orthorhombic YPtSi$_2$ (#63) / r2SCAN meta-GGA / elastic constant C$_{44}$: 63.6 GPa / elastic constant C$_{55}$: 58.4 GPa / elastic constant C$_{66}$: 66.9 GPa
tetragonal KIn$_4$ (#139) / r2SCAN meta-GGA / real dielectric function ε$_1$(633 nm): -0.28 / imaginary part of the dielectric constant at a wavelength of 633 nm: 26
monoclinic Rb$_2$CeO$_3$ (#12) / r2SCAN meta-GGA / ΔE$_{hull}$: 0.0 meV per atom / cohesion energy: 4.90 eV per atom / density ρ: 5.18 g cm⁻³ [experiment: Rb2CeO3 (high-temperature, α-NaFeO2 type, R-3m): density = 4.94 g/cm³ (powder)]
monoclinic PuKRb$_2$Cl$_6$ (P2$_1$/c) / r2SCAN+rVV10 / net spin moment: 0.50 μB per atom
orthorhombic CeNiC$_2$ (#38) / r2SCAN meta-GGA / occupation n_5d per Ce atom: 2.1 / centre of gravity of the occupied Ce 5d states with respect to the Fermi energy: -3.60 eV / occupation n_4f per Ce atom: 1.1 / centre of gravity of the occupied Ce 4f states with respect to the Fermi energy: -0.80 eV / occupation n_3d per Ni atom: 8.6 / centre of gravity of the occupied Ni 3d states with respect to the Fermi energy: -2.80 eV
monoclinic Tl$_3$MgPu$_2$S$_6$ (#12) / r2SCAN+rVV10 / computed E$_{gap}$: 0.00 eV
tetragonal LaRhPN (#129) / r2SCAN meta-GGA / mean Bader charge on lanthanum atoms: 1.73 e / mean Bader charge on rhodium atoms: -0.31 e / mean Bader charge on phosphorus atoms: 0.56 e / mean Bader charge on nitrogen atoms: -1.98 e
cubic ScIrCuSn (#216) / r2SCAN meta-GGA / Bader volume averaged over Sc sites: 10.1 Å^3 / Bader volume averaged over Ir sites: 23.8 Å^3 / Bader volume averaged over Cu sites: 14.1 Å^3 / Bader volume averaged over Sn sites: 18.1 Å^3
rhombohedral Rb$_3$KCaCl$_6$ (#167) / r2SCAN+rVV10 / m$_h$ (∥ ab): 17 m₀ / effective mass of holes in the c direction: 20 m₀
tetragonal GdAcV$_2$O$_8$ (#119) / r2SCAN meta-GGA / shortest V–O bond length: 1.71 angstrom / shortest Gd–O bond length: 2.43 angstrom / shortest Ac–O bond length: 2.49 angstrom
monoclinic CaAu$_8$In$_2$ (#12) / r2SCAN meta-GGA / real dielectric function ε$_1$(633 nm): -21 / imaginary part of the dielectric constant at a wavelength of 633 nm: 17
Sc8RuCu2 (C2/m) / r2SCAN meta-GGA / occupation n_3d per Sc atom: 1.9 / centre of gravity of the occupied Sc 3d states with respect to the Fermi energy: -1.29 eV / occupation n_4d per Ru atom: 7.6 / centre of gravity of the occupied Ru 4d states with respect to the Fermi energy: -2.22 eV / occupation n_3d per Cu atom: 9.6 / centre of gravity of the occupied Cu 3d states with respect to the Fermi energy: -3.41 eV
monoclinic CrTa$_2$O$_5$N (#8) / r2SCAN+U / E(VB) − E(VB−1) in the spin channel of the valence-band maximum: 0.03 eV
MgCdGe2O6 (C2/c) / r2SCAN meta-GGA / energy separation ΔE to the next valence band: 0.18 eV
hexagonal CaY$_2$Au$_6$ (#191) / r2SCAN meta-GGA / reflectance at 450 nm: 40 % / reflectance at 550 nm: 58 % / reflectance at 633 nm: 60 % / reflectance at 650 nm: 60 %
tetragonal Ag$_2$Au$_4$Sb (#139) / r2SCAN meta-GGA / occupation n_4d per Ag atom: 9.9 / centre of gravity of the occupied Ag 4d states with respect to the Fermi energy: -4.65 eV / occupation n_5d per Au atom: 9.8 / centre of gravity of the occupied Au 5d states with respect to the Fermi energy: -4.32 eV / occupation n_5s per Sb atom: 1.9 / centre of gravity of the occupied Sb 5s states with respect to the Fermi energy: -9.21 eV
Ti2Co2Ir2ZnIn (P-4m2) / r2SCAN meta-GGA / C$_{abs}$/V of a small sphere in water (400–700 nm): 8.1 μm²/μm³ / C$_{abs}$/V of a small sphere in water (700–1350 nm): 4.9 μm²/μm³
triclinic C$_9$H$_7$N$_5$ (#2) / r2SCAN+rVV10 / occupation n_2p per C atom: 2.8 / DOS-weighted average of E − E$_{VBM}$ over occupied C 2p states: -4.27 eV / occupation n_1s per H atom: 0.7 / DOS-weighted average of E − E$_{VBM}$ over occupied H 1s states: -5.26 eV / occupation n_2p per N atom: 3.2 / DOS-weighted average of E − E$_{VBM}$ over occupied N 2p states: -3.58 eV
tetragonal Ti$_2$GeH (#140) / r2SCAN meta-GGA / EFG V$_{zz}$ (Ti): -1.82 ×10²¹ V/m² / (V$_{xx}$ − V$_{yy}$)/V$_{zz}$ at the Ti site: 0.98 / Ti quadrupolar coupling magnitude: 10.9 MHz / frequency of the uppermost Ti NQR line: 2.09 MHz / EFG V$_{zz}$ (Ge): 12.9 ×10²¹ V/m² / (V$_{xx}$ − V$_{yy}$)/V$_{zz}$ at the Ge site: 0.00
rhombohedral Cs$_2$Cu$_3$SnF$_{12}$ (#166) / r2SCAN meta-GGA / computed E$_{gap}$: 1.26 eV
Ba4Pd3Ga (Pmm2) / r2SCAN meta-GGA / Fermi-level density of states: 0.58 per eV per atom
monoclinic Ca$_2$SnMoO$_6$ (#14) / r2SCAN meta-GGA / depth of the other spin channel's band edge below the valence band maximum: 2.93 eV / CBM offset between the two spin channels: 0.72 eV
langasite-type La$_3$Ga$_5$HfO$_{14}$ / r2SCAN meta-GGA / m*$_{DOS}$ (electrons): 0.44 m₀ / electron effective density of states (Nc) at 300 K: 7.3e+18 cm^-3 / energy separation to the next conduction band: 0.87 eV / hole effective mass m$_h$*: 4.1 m₀ / DOS effective mass m*$_{DOS}$ (holes): 8.9 m₀ / N$_v$ at 300 K: 6.7e+20 cm^-3
Zr5Ga3S (P63/mcm) / r2SCAN meta-GGA / occupation n_4d per Zr atom: 3.0 / centre of gravity of the occupied Zr 4d states with respect to the Fermi energy: -1.93 eV / occupation n_4s per Ga atom: 1.2 / centre of gravity of the occupied Ga 4s states with respect to the Fermi energy: -6.35 eV / occupation n_4p per Ga atom: 2.4 / centre of gravity of the occupied Ga 4p states with respect to the Fermi energy: -1.86 eV